{"formula": "the reaction NiHCl* + H* → NiCl* + H2* on Al-terminated Ni2Al3(10-11)", "xc": "rev-vdW-DF2", "remark": "the saddle is only one stage's, and another may be higher; DFT didn't follow the whole path", "Ni-H distance in the transition state (breaking bond) [Å]": 1.52, "H-H distance in the transition state (forming bond) [Å]": 1.25, "magnitude of the transition state's imaginary frequency (rigid slab) [cm-1]": 977, "net Bader charge on the adsorbate in the transition state [e]": -2.62, "zero-point correction to the forward barrier [eV]": -0.06}